Calculated properties

r2SCAN run on cubic Al16 Ir7 Sc6 (space group #225) finished: energy width of the hyperbolic regime = 0.00 eV, CIE 1976 a,b chroma = 6, CIELAB lightness = 72, a* (redness/greenness) = -3, yellowness (b*) = 5, lowest plasma energy ħω_p over all polarisations = 2.06 eV